Computed values

the AlZnBO4 (010) surface (space group Pnma) was studied in PBEsol, where its surface energy equals 0.97 J/m2.
Within r²SCAN+rVV10, Nb4PTe4 (space group Pbam) is found to have a highest plasma frequency of 2.36 eV and a ratio of the highest to the middle plasma frequency of 3.0.
FrH (space group Pm-3m) was studied in r²SCAN with independent particles and HSE06's gap, at long wavelengths, where its long-wave birefringence by independent particles equals 0.000 and its long-wave refractive index by independent particles equals 1.87.
Within r²SCAN, Mg2PbO4 (space group Pbam) (remark: with spin-orbit coupling) is found to have an energy above competing phases of 84 meV/atom.
Within r²SCAN, Mg4V2O9 (space group P-3c1) is found to have a density of 3.83 g/cm³, an energy above competing phases of 70 meV/atom and a cohesive energy of 5.57 eV/atom.
WV2SnSrO11 (space group Cc) was studied in r²SCAN, static, by perturbation theory, where its powder-averaged static d equals 4.59 pm/V and its largest static d for like polarisations equals 7.02 pm/V.
V2NS (space group P63/mmc) was studied in r²SCAN, where its magnetic moment equals 0.00 μB/atom.
Within HSE06, BiAuNa2 (space group Cmcm) is found to have a theoretical least direct gap of 0.70 eV.
Ti4AlN5 (space group I4/mmm) was studied in phonons alone in r²SCAN, at 300 K, where its mean free path of electrons at 300 K in r2SCAN equals 2.9 nm.
Within r²SCAN, V4Ba2KSi2N11 (space group P4bm) is found to have a bulk modulus of 106 GPa.
Within r²SCANh, Ti2BiNaO6 (space group R3) is found to have an electronic permittivity of 5.53, a lowest optical vibration at Γ of 87 cm⁻¹ and a highest vibration at Γ, with the longitudinal shift of 847 cm⁻¹.
Within Slack's formula on r²SCAN's elastic constants, GaP3N6 (space group P1) is found to have a lattice thermal conductivity at 300 K by Slack's formula of 35.6 W/(m K).
β′-RuTa was studied in r²SCAN, where its bulk modulus equals 270 GPa.
Within r²SCAN, BiLiS2 (space group I41/amd) is found to have a volume of 21.6 Å³/atom.
Within r²SCAN, Ni2CoHf2MgSb3 (space group P3m1) is found to have a density of 9.24 g/cm³, an energy above competing phases of 14 meV/atom and a cohesive energy of 4.66 eV/atom.
Within r²SCAN, NbRu3C (space group Pm-3m) is found to have a formation energy of -0.05 eV/atom.
Within r²SCAN+rVV10, Sr6Ge5N2 (space group Pmmn) is found to have a formation energy of -0.81 eV/atom.
W3TiO8 (space group Pm) was studied in r²SCAN+U, where its shear modulus equals 123 GPa and its Young's modulus equals 312 GPa.
Cs3As4OCl6F7 (space group P1) was studied in HSE06, of the electrons alone, at long wavelengths, where its birefringence equals 0.215 and its refractive index equals 1.505.
Within DD-r²SCANH, BeMg4Si10O25 (space group Ccc2) is found to have a theoretical band gap of 9.67 eV.
Ca3SnBr3 (space group Pm-3m) was studied in r²SCAN (remark: the magnetic order is undecided), where its magnetic moment equals 0.04 μB/atom.
Within Boltzmann equation in r²SCAN+rVV10, KAl3SnP4 (space group P3m1) is found to have a share of the lattice thermal conductivity that is tunnelling between modes at 300 K by the Boltzmann equation in r2SCAN of 0.72 %, a ratio of the lattice thermal conductivity in r2SCAN with dispersion forces at 300 K in the best direction to that in the worst of 10.2, a lattice thermal conductivity in r2SCAN with dispersion forces at 300 K in the worst direction of 1.53 W/(m K), a mean width of the phonons, as a share of their frequency, in r2SCAN with dispersion forces at 300 K of 0.6 % and a mean lattice thermal conductivity at 300 K by the Boltzmann equation in r2SCAN of 10.98 W/(m K).
Within r²SCAN+D4, NbSI3 (space group Pna21) is found to have a formation energy of -0.58 eV/atom.
Within r²SCAN, Na9SrC5N13 (space group P4/mmm) is found to have a formation energy of -0.57 eV/atom.